Calculated properties

Calculations on Hf3ZrRu4Sb4 (hafnium zirconium ruthenium antimonide) (space group P-43m) with PET-MAD-S 1.6 (machine-learned potential) yield a cell volume per atom of 20.8 Å³ per atom. With GGA-PBEsol, we obtain for ordered HgS0.25Te0.75 (space group P3m1) a cell volume per atom of 32.1 Å³ per atom.